According to r²SCAN, BaBiF₇ [Pa3̄, cubic] (at 300 K) has a median mean free path (MFP) of heat-conducting phonons of 7.7 nm, a median group speed of heat-conducting phonon modes of 1.6 km s⁻¹ and a median lifetime of the phonons responsible for heat conduction of 4.6 ps.